{"compound": "ZrRhZnIn", "space_group": "F-43m", "system": "Ta substituting for Zr, 1 in 8", "method": "DFT-PBEsol", "electronic DOS in a window of about ±0.4 eV centered on the Fermi energy [states/eV per atom]": 0.319}
{"compound": "CdAs4", "space_group": "P21/c", "system": "Pb substituting for As (4-fold site), 1 in 24", "method": "HISS", "electronic DOS in a window of about ±0.4 eV centered on the Fermi energy [states/eV per atom]": 0.083}
{"compound": "Mn5Fe3", "space_group": "No. 65", "method": "DFT-PBEsol", "remark": "doubtful", "electronic DOS in a window of about ±0.4 eV centered on the Fermi energy [states/eV per atom]": 1.170, "spin polarisation of the electronic states near the Fermi level [%]": -18.79, "highest spin magnetic moment among all atomic sites [μ_B]": 1.387}
{"compound": "fluorite-type PtSn2", "space_group": "No. 225", "method": "DFT (LDA)", "electronic DOS in a window of about ±0.4 eV centered on the Fermi energy [states/eV per atom]": 0.366}
{"compound": "Mo3B2", "space_group": "No. 127", "system": "point defect Ge_Mo (6-fold site), with 4.17% germanium", "method": "r2SCAN-L", "electronic DOS in a window of about ±0.4 eV centered on the Fermi energy [states/eV per atom]": 0.519}
{"compound": "Ti4AuAsN2", "space_group": "No. 187", "method": "hybrid DFT (HSE06)", "electronic DOS in a window of about ±0.4 eV centered on the Fermi energy [states/eV per atom]": 0.339}
{"compound": "Hf3Zr3ZnBi2", "space_group": "No. 157", "method": "HISS", "electronic DOS in a window of about ±0.4 eV centered on the Fermi energy [states/eV per atom]": 0.423}
{"compound": "Cu2InBi2Se2O4", "space_group": "No. 139", "system": "point defect W_Bi, 1 in every 8 substituted", "method": "r2SCAN+rVV10", "electronic DOS in a window of about ±0.4 eV centered on the Fermi energy [states/eV per atom]": 0.166}
{"compound": "ScRuGa5", "space_group": "No. 123", "system": "point defect V_Sc^0, 28-atom supercell", "method": "DFT-PBEsol", "electronic DOS in a window of about ±0.4 eV centered on the Fermi energy [states/eV per atom]": 0.403}
{"compound": "HfTi2Ge2", "space_group": "No. 127", "system": "point defect V_Hf^0, 30-atom supercell", "method": "DFT (r2SCAN)", "electronic DOS in a window of about ±0.4 eV centered on the Fermi energy [states/eV per atom]": 0.684}
{"compound": "MgZn4", "space_group": "No. 12", "system": "point defect V_Zn^0, 30-atom supercell", "method": "N12", "electronic DOS in a window of about ±0.4 eV centered on the Fermi energy [states/eV per atom]": 0.327}
{"compound": "Zn2Al7", "space_group": "No. 162", "system": "point defect Cd_Zn, 1 in every 6 substituted", "method": "DFT (r2SCAN)", "remark": "doubtful", "electronic DOS in a window of about ±0.4 eV centered on the Fermi energy [states/eV per atom]": 0.317}
{"compound": "Mo7WN8", "space_group": "No. 12", "method": "r2SCAN+D3(BJ)-ATM", "electronic DOS in a window of about ±0.4 eV centered on the Fermi energy [states/eV per atom]": 0.367}
{"compound": "Mg2CoAl3", "space_group": "No. 194", "method": "hybrid DFT (HSE06)", "electronic DOS in a window of about ±0.4 eV centered on the Fermi energy [states/eV per atom]": 0.375}
{"compound": "Au8In2Ge", "space_group": "Immm", "method": "TM", "electronic DOS in a window of about ±0.4 eV centered on the Fermi energy [states/eV per atom]": 0.329}
{"compound": "Ba2Mg3In4Al", "space_group": "No. 115", "system": "point defect Cd_In (site 3 of 3), 1 in every 16 substituted", "method": "r2SCAN+rVV10+SOC", "electronic DOS in a window of about ±0.4 eV centered on the Fermi energy [states/eV per atom]": 0.424}
{"compound": "La2AsTe", "space_group": "No. 166", "method": "r2SCAN+SOC", "electronic DOS in a window of about ±0.4 eV centered on the Fermi energy [states/eV per atom]": 0.425}
{"compound": "MgZr2", "space_group": "C2/m", "system": "Na substituting for Zr, 1 in 24", "method": "hybrid DFT (HSE06)", "electronic DOS in a window of about ±0.4 eV centered on the Fermi energy [states/eV per atom]": 0.496}
{"compound": "ScZnGa5", "space_group": "P4/mmm", "method": "DFT (r2SCAN)", "electronic DOS in a window of about ±0.4 eV centered on the Fermi energy [states/eV per atom]": 0.330}
{"compound": "Yb3InC", "space_group": "Pm-3m", "system": "Ge substituting for C, 1 in 7", "method": "r2SCAN+rVV10", "electronic DOS in a window of about ±0.4 eV centered on the Fermi energy [states/eV per atom]": 5.657}
{"compound": "Fe2Co3Pt4", "space_group": "No. 12", "method": "DFT-PBEsol", "electronic DOS in a window of about ±0.4 eV centered on the Fermi energy [states/eV per atom]": 1.006, "spin polarisation of the electronic states near the Fermi level [%]": -44.53, "VRH shear modulus G [GPa]": 105.3, "modulus of elasticity (Hill average) [GPa]": 275.6, "highest spin magnetic moment among all atomic sites [μ_B]": 2.928, "Poisson's ratio from the Hill-averaged bulk and shear moduli": 0.309}
{"compound": "Ir3Pt", "space_group": "No. 139", "method": "DFT (r2SCAN)", "electronic DOS in a window of about ±0.4 eV centered on the Fermi energy [states/eV per atom]": 1.060}
{"compound": "AuAg7", "space_group": "No. 225", "system": "point defect Mg_Ag (next to 12 Ag), 1 in every 28 substituted", "method": "r2SCAN+SOC", "electronic DOS in a window of about ±0.4 eV centered on the Fermi energy [states/eV per atom]": 0.268}
{"compound": "Sc2Pd2Pb", "space_group": "No. 127", "system": "point defect N_i^0, 30-atom supercell", "method": "MS-PBEl", "electronic DOS in a window of about ±0.4 eV centered on the Fermi energy [states/eV per atom]": 0.505}
{"compound": "Ti5V3Al2N6", "space_group": "No. 156", "system": "point defect Bi_Ti (site 2 of 5), with 20% bismuth", "method": "DFT (r2SCAN)", "electronic DOS in a window of about ±0.4 eV centered on the Fermi energy [states/eV per atom]": 0.414}
{"compound": "Ca3Ni3Ga8", "space_group": "No. 2", "system": "point defect Zn_Ga (7-fold site), 1 in every 16 substituted", "method": "HISS", "electronic DOS in a window of about ±0.4 eV centered on the Fermi energy [states/eV per atom]": 0.241}
{"compound": "V3SiC", "space_group": "No. 63", "system": "point defect P_C, 1 in every 6 substituted", "method": "DFT (r2SCAN)", "electronic DOS in a window of about ±0.4 eV centered on the Fermi energy [states/eV per atom]": 0.627}
{"compound": "Pd5In6", "space_group": "No. 12", "system": "point defect Au_Pd (site 3 of 3), 1 in every 15 substituted", "method": "DFT (r2SCAN)", "electronic DOS in a window of about ±0.4 eV centered on the Fermi energy [states/eV per atom]": 0.308}
{"compound": "MgZnGa6", "space_group": "No. 123", "system": "point defect Sn_Ga (next to 8 Ga, 2 Mg and 2 Zn), 1 in every 24 substituted", "method": "DFT-PBEsol", "electronic DOS in a window of about ±0.4 eV centered on the Fermi energy [states/eV per atom]": 0.350}
{"compound": "D019 Mn3Ga", "space_group": "P63/mmc", "system": "W substituting for Ga, 1 in 6", "method": "BLYP", "remark": "not the ground state; doubtful", "electronic DOS in a window of about ±0.4 eV centered on the Fermi energy [states/eV per atom]": 1.204, "spin polarisation of the electronic states near the Fermi level [%]": -12.70, "total spin magnetic moment of the cell [μ_B]": 52.83, "highest spin magnetic moment among all atomic sites [μ_B]": 3.012}
{"compound": "MgCuP", "space_group": "No. 194", "method": "OFR2", "electronic DOS in a window of about ±0.4 eV centered on the Fermi energy [states/eV per atom]": 0.108}
{"compound": "AgZn5Ga4", "space_group": "No. 166", "method": "DFT (r2SCAN)", "remark": "doubtful", "electronic DOS in a window of about ±0.4 eV centered on the Fermi energy [states/eV per atom]": 0.253}